## ScPb$_2$TaO$_6$ (space group Amm2), point defect Sb$_\text{Pb}$, 1/6 substitution
r²SCAN results
ΔE$_{sub}$: 2.12 eV

## ScSbSeTe$_2$ (space group R3m), point defect Bi$_\text{Te}$ (next to 3 Sc), 1/14 substitution
PET-OMAD-S (machine-learned potential) results
remark: doubtful: it includes the strain energy of another functional's geometry
ΔE$_{sub}$: 1.81 eV

## PtSeTe (space group P3m1), Bi substituting for Se, 1 in 9
MS2 results
remark: doubtful: it includes the strain energy of another functional's geometry
ΔE$_{sub}$: 0.20 eV

## Te5Se (space group C2), Sb substituting for Se, 1 in 6
PBEsol results
ΔE$_{sub}$: 0.01 eV

## InGa$_2$AlO$_6$ (space group R3), point defect Ge$_\text{Al}$, 1/4 substitution
PBE results
ΔE$_{sub}$: 4.78 eV

## Ti2IrPtSi4 (space group Pm), Hf substituting for Ti (site 2 of 2), 1 in 8
PBEsol results
ΔE$_{sub}$: 0.36 eV

## Ge3Si (space group P3m1), In substituting for Ge (site 5 of 6), 1 in 24
PBEsol results
ΔE$_{sub}$: 0.76 eV

## half-Heusler NbCoSb, point defect Sn$_\text{Sb}$, 1/8 substitution
PBEsol results
ΔE$_{sub}$: -0.44 eV